First-principles data

Cu6Zn6Ge (space group I4/mmm)
functional: r²SCAN
calculated VBM–CBM gap: 0.0 eV

Mo3Te2Se4 (space group Cm)
functional: r2SCAN+rVV10
heat of formation: -0.6 eV per atom

ordered In0.2Al0.8P(120) (space group I-4, #82)
functional: r²SCAN
IP: 5.9 eV

La2CrO6 (space group C2/c, #15)
functional: r2SCAN+U
modulus of rigidity: 37 GPa
elastic modulus: 101 GPa

CuBe2BS4 (space group I-42m), temperature: 300, mass of: S, mass: 79.0
functional: Boltzmann equation in the hybrid HSE06, with S's mass set to 79
relative coherence contribution to the lattice thermal conductivity at 300 K (BTE, HSE06, mass of one element modified): 0.50 %
four-phonon scattering fraction for heat-carrying phonons at 300 K (BTE, HSE06, one element's mass changed): 7.8 %
median mean free path for heat conduction at 300 K from the phonon Boltzmann equation with HSE06 and a modified mass for one element: 162.9 nm
a-axis lattice thermal conductivity at 300 K (BTE, HSE06, atomic mass of one element modified): 22.61 W/(m·K)
lattice thermal conductivity along the b axis at 300 K from the Boltzmann transport equation in HSE06 with the atomic mass of one element changed: 22.61 W/(m·K)
lattice thermal conductivity along the c axis at 300 K (BTE, HSE06) with the atomic mass of one element altered: 23.78 W/(m·K)

rhombohedral LaOF (space group R-3m, #166)
functional: r2SCAN, quasi-harmonic to first order
direction-averaged linear expansion coefficient αL(300 K) computed with the r2SCAN functional: 12.0 ppm/K
mean αL (r²SCAN, 300–1000 K): 13.0 ppm/K
thermodynamic Gruneisen parameter γth at T = 300 K from the r2SCAN meta-GGA: 1.84
αV BT (300 K, r²SCAN): 4.15 MPa/K
axial thermal expansivity along a at T = 300 K from r²SCAN: 10.5 ppm/K
linear thermal expansion coefficient along the b axis at 300 K (r2SCAN): 10.5 ppm/K

BO (space group Pnnm)
functional: r²SCAN
mass density: 2.03 g/cm^3
energy above the convex hull of competing phases: 208 meV per atom
energy of cohesion: 6.42 eV per atom

Hf19N18 (space group R-3, #148)
functional: r²SCAN
bulk modulus: 271 GPa

SrRh2O4 (space group P2_1/m, #11)
functional: r²SCAN
bulk modulus: 135 GPa

CuC2H6SeCl(10-2) (space group P2_1/c, #14)
functional: r2SCAN+rVV10
surface energy σ: 0.2 J m-2

Al2Rh4O9 (space group P-3c1, #165)
functional: HSE06
V/N: 10 Å³/atom

Ho4SnTe3 (space group I4/mmm, #139)
functional: r2SCAN with the coupling to phonons
electronic heat capacity coefficient γel (r2SCAN functional): 9.66 mJ/(mol K²)

Tl2AlTa2VO10 (space group Pna21)
functional: r²SCAN
V/N: 16 Å³/atom

GaV2O4F (space group C2/m, #12)
functional: r2SCAN+U
modulus of rigidity: 46 GPa
elastic modulus: 121 GPa

KSr2Ta3O9 (space group P-3m1, #164)
functional: r2SCAN, harmonic
frequency of the lowest-lying optic mode at the Brillouin-zone centre (r²SCAN, imaginary taken as negative): 101 cm-1
r2SCAN wavenumber of the highest optical mode at Γ excluding the non-analytical term: 759 cm-1
lowest cell-doubling phonon frequency (r2SCAN, negative if imaginary): 63 cm-1
r²SCAN minimum phonon frequency (negative if imaginary, otherwise set to 0): 0 cm-1
highest r2SCAN phonon frequency: 826 cm-1
phonon DOS centroid (r2SCAN): 314 cm-1

NaBi3 (space group Pmmm, #47)
functional: r2SCAN+rVV10
mass density: 8.64 g/cm^3
energy above the convex hull of competing phases: 51 meV per atom
energy of cohesion: 2.33 eV per atom
DOS at the Fermi level: 0.39 per eV per atom